At the r2SCAN meta-GGA level, an H atom (of a hydroxyl; nearest O at 0.992 and 1.65 Å; its O has Zn at 2.01 Å (which has 4 O), Ga at 2.03 Å (5 O), Zn at 2.12 Å (4 O)) at interstitial H (charge +1; as a hydroxyl; nearest metals Ga at 2.4 Å, Zn at 2.4 Å, Zn at 2.6 Å, In at 2.6 Å and In at 2.7 Å) in amorphous In-Ga-Zn oxide (In:Ga:Zn = 3:2:1) (remark: such values missed their lab check, which had only other elements; a learned potential made the glass) shows a ²H C_Q of 0.204 MHz and an asymmetry parameter of the nuclear quadrupole interaction of 0.06.
At the RPBE//rev-vdW-DF2 level, the reaction HCOOH* → HCO* + OH* on Ru(0001) precovered with 1.3 hfac per nm² (1.59 nm² cell, hfac: hexafluoroacetylacetonate) shows an E$_{a}$ of the reverse step, with the products adsorbed apart as the reference of 0.75 eV.